Simulation summary

Within HSE06, MgCu$_{3}$Ga$_{2}$ (P6$_{3}$/mmc, No. 194) is found to have a near-Fermi-level density of states (DOS, window half-width ≈ 0.4 eV) of 0.236 states/eV per atom.
Ag$_{12}$In$_{6}$Sn (R$\bar{3}$, No. 148) was studied in optB88-vdW, where its near-Fermi-level density of states (DOS, window half-width ≈ 0.4 eV) equals 0.323 states/eV per atom.
Within HSE06, a neutral Ti-on-Hf antisite defect (Ti$_{Hf}$) in HfTiN (P3m1, No. 156) (27 atoms per supercell) is found to have a near-Fermi-level density of states (DOS, window half-width ≈ 0.4 eV) of 0.549 states/eV per atom.
Within r²SCAN+SOC, Zr$_{2}$O (P$\bar{3}$1m, No. 162) (remark: doubtful: the average over energy may be far from the value at the Fermi level itself, and can even change the other way) is found to have a near-Fermi-level density of states (DOS, window half-width ≈ 0.4 eV) of 0.434 states/eV per atom.
AuCu$_{5}$ (P$\bar{6}$2m, No. 189) was studied in N12, where its near-Fermi-level density of states (DOS, window half-width ≈ 0.4 eV) equals 0.297 states/eV per atom.
Within mBEEF, Br incorporated on the S sublattice (Br$_{S}$) in La$_{8}$AsTe$_{4}$S$_{3}$ (R$\bar{3}$m, No. 166) (1 out of 6) is found to have a near-Fermi-level density of states (DOS, window half-width ≈ 0.4 eV) of 0.494 states/eV per atom.
Within LDA, LiAg$_{4}$Zn$_{4}$ (I4/mmm, No. 139) is found to have a near-Fermi-level density of states (DOS, window half-width ≈ 0.4 eV) of 0.266 states/eV per atom.
Within HSE06, Mg substituting for Ti (14-fold site) in Ti3Ru (P4/mmm) (1 in 24) is found to have a near-Fermi-level density of states (DOS, window half-width ≈ 0.4 eV) of 0.688 states/eV per atom.